[RPBE on r2SCAN+rVV10 geometries] short-circuited Mo(110)/HfO2(001)/Mo(110) capacitor with a monoclinic (P21/c) film, 8 cation planes thick, clamped to the polar phase's lattice, twofold axis a along the polar phase's long axis, bcc Mo strained to fit the film, abrupt single-domain model (remark: not checked against measurements): abs(E_z) in the film = 0.0 MV/cm
[r2SCAN+rVV10] shorted FeCAP made of (001)-oriented Pca21 Hf0.5Zr0.5O2 and W(110) electrodes, 8 cation planes thick, ordered alloy, bcc W strained to fit the film, abrupt single-domain model, polarization counted from cubic fluorite, with 1 O removed for each outermost cation at its top interface, polarized away from the top interface (remark: not checked against measurements): out-of-plane E-field in the film (negative if depolarizing) = 2.3 MV/cm
[r2SCAN+rVV10] wurtzite GaN(0001) film sandwiched between two Al(111) electrodes under short-circuit boundary conditions, 8 cation planes thick, fcc Al strained to fit the film, single domain (remark: not checked against measurements; an electrode reconstructed; an interface reacted; sensitive to the k-mesh): out-of-plane E-field in the film (negative if depolarizing) = 1.0 MV/cm
[r2SCAN+rVV10] wurtzite Al0.67Sc0.33N(0001) film sandwiched between two Pt(111) electrodes under short-circuit boundary conditions, 8 cation planes thick, ordered alloy with zigzag chains of the rarer cation, fcc Pt strained to fit the film, abrupt single-domain model, with 1/3 H added for each outermost cation at its top interface, polarized away from the top interface (remark: not checked against measurements): out-of-plane E-field in the film (negative if depolarizing) = 1.0 MV/cm
[r2SCAN+rVV10] wurtzite AlN(0001) film sandwiched between two Rh(111) electrodes under short-circuit boundary conditions, 8 cation layers thick, fcc Rh strained to match the film, abrupt interfaces, single domain (remark: not checked against measurements): out-of-plane E-field in the film (negative if depolarizing) = -0.5 MV/cm
[RPBE on r2SCAN+rVV10 geometries] wurtzite AlN(0001) film sandwiched between two W(110) electrodes under short-circuit boundary conditions, 12-cation-layer monodomain film, abrupt interfaces, body-centered cubic tungsten strained to match (remark: not checked against measurements): out-of-plane E-field in the film (negative if depolarizing) = 3.1 MV/cm
[LDA on r2SCAN+rVV10 geometries] wurtzite AlN(0001) film sandwiched between two Al(111) electrodes under short-circuit boundary conditions, 10 cation layers thick, fcc Al strained to match the film, abrupt interfaces, single domain (remark: not checked against measurements; an electrode reconstructed): out-of-plane E-field in the film (negative if depolarizing) = 0.3 MV/cm
[TASK on r2SCAN+rVV10 geometries] zero-bias junction of w-Al0.67Sc0.33N(0001) with Zr-terminated ZrN(111) on both sides, monodomain ordered-alloy ferroelectric (zigzag minority-cation chains) 8 cation layers thick, B1 ZrN constrained to its in-plane lattice, abrupt interfaces (remark: not checked against measurements): out-of-plane E-field in the film (negative if depolarizing) = -2.5 MV/cm
[RPBE on r2SCAN+rVV10 geometries] wurtzite Al0.86Sc0.14N(0001) film sandwiched between two Mo(111) electrodes under short-circuit boundary conditions, bcc molybdenum constrained to the film's in-plane cell, ordered alloy 8 cationic layers thick with minority cations along zigzag chains, one domain, sharp interfaces (remark: not checked against measurements; the electrode is strained by up to 5.8%): out-of-plane E-field in the film (negative if depolarizing) = -1.4 MV/cm
[LDA on r2SCAN+rVV10 geometries] zero-bias junction of w-Al0.67Sc0.33N(0001) with Ti-terminated TiN(111) on both sides, 8 cation planes thick, ordered alloy with zigzag chains of the rarer cation, at +1% biaxial strain, rock-salt TiN strained to fit the film, abrupt single-domain model (remark: not checked against measurements): out-of-plane E-field in the film (negative if depolarizing) = 5.2 MV/cm
[self-consistent HSE06 on r2SCAN+rVV10 geometries] zero-bias junction of w-AlN(0001) with C-terminated TiC(111) on both sides, 8 cation layers, mismatch taken up by straining the rock-salt TiC, abrupt interfaces, no domain walls (remark: not checked against measurements; a hybrid is unreliable in the metal): out-of-plane E-field in the film (negative if depolarizing) = 16.7 MV/cm
[PBEsol on r2SCAN+rVV10 geometries] a shorted capacitor of polar (Pca21) Hf0.5Zr0.5O2 (111) between V(111) electrodes, 6 cation planes thick, ordered alloy, bcc V strained to fit the film, abrupt single-domain model, polarization counted from cubic fluorite (remark: not checked against measurements; an electrode reconstructed): out-of-plane E-field in the film (negative if depolarizing) = 1.1 MV/cm
[LDA on r2SCAN+rVV10 geometries] zero-bias junction of FE Hf0.5Zr0.5O2(001) (Pca2_1) with Ta-terminated TaC(111) on both sides, cation-ordered monodomain film of 8 cation layers, rocksalt TaC electrodes strained to the film lattice, sharp interfaces, P relative to cubic fluorite (remark: not checked against measurements): out-of-plane E-field in the film (negative if depolarizing) = 3.0 MV/cm
[self-consistent HSE06 on r2SCAN+rVV10 geometries] zero-bias junction of FE Hf0.5Zr0.5O2(001) (Pca2_1) with W-terminated WN(0001) on both sides, film thickness 8 cation planes, chemically ordered alloy, NiAs-structured WN strained in-plane to match the film, atomically sharp interfaces, single-domain state, P measured from cubic fluorite (remark: not checked against measurements; the electrode is strained by up to 7.2%; a hybrid is unreliable in the metal): out-of-plane E-field in the film (negative if depolarizing) = 0.0 MV/cm
[RPBE on r2SCAN+rVV10 geometries] wurtzite GaN(0001) film sandwiched between two Pt(111) electrodes under short-circuit boundary conditions, 8 cation layers thick, fcc Pt strained to match the film, abrupt interfaces, single domain (remark: not checked against measurements): out-of-plane E-field in the film (negative if depolarizing) = 0.5 MV/cm
[RPBE on r2SCAN+rVV10 geometries] shorted FeCAP made of (111)-oriented Pca21 Hf0.5Zr0.5O2 and Ru(0001) electrodes, 6 cation monolayers, chemically ordered, hcp Ru epitaxially strained to the film, sharp interfaces, monodomain, P referenced to Fm-3m fluorite, 1/2 ML H added at the top interface (1 ML = one per outermost cation), P pointing down (remark: not checked against measurements): out-of-plane E-field in the film (negative if depolarizing) = 0.8 MV/cm